DFT results

intermetallic Ag7In2Ga2Sn (Cmmm), cadmium substituting for silver (next to 8 Ag and 4 Sn), substituted fraction x = 1/14 / LDA / near-Fermi-level density of states (DOS, window half-width ≈ 0.4 eV): 0.314 states/eV per atom
Y3NiCu2Al3 (P31m), neutral Cu-on-Y antisite, 27-atom cell / HSE06 / near-Fermi-level density of states (DOS, window half-width ≈ 0.4 eV): 0.543 states/eV per atom
intermetallic Mg2YPd4Sn (R-3m), neutral vacant magnesium site, 32-atom supercell / rMS-RPBEl / near-Fermi-level density of states (DOS, window half-width ≈ 0.4 eV): 0.374 states/eV per atom
intermetallic Ti3Sn (Pm-3m), lithium substituting for tin, substituted fraction x = 1/8 / r²SCAN+D3(BJ) / near-Fermi-level density of states (DOS, window half-width ≈ 0.4 eV): 1.307 states/eV per atom
CaLa9Y2 (P4/mmm), neutral La vacancy (site 4 of 4), 24-atom cell / r²SCAN+SOC / near-Fermi-level density of states (DOS, window half-width ≈ 0.4 eV): 1.450 states/eV per atom
intermetallic Pt7In (Fm-3m) / OFR2 / near-Fermi-level density of states (DOS, window half-width ≈ 0.4 eV): 1.024 states/eV per atom
Hf2Ti3Nb3C4 (P3m1) / MS1 / near-Fermi-level density of states (DOS, window half-width ≈ 0.4 eV): 0.650 states/eV per atom
Ta2WVS8 (tantalum tungsten vanadium sulfide) (P3m1), neutral vacant tantalum site (site 2 of 2), 36-atom supercell / rVV10 / near-Fermi-level density of states (DOS, window half-width ≈ 0.4 eV): 0.440 states/eV per atom / spin polarization near the Fermi level: -11.52 % / highest spin magnetic moment among all atomic sites: 0.868 μB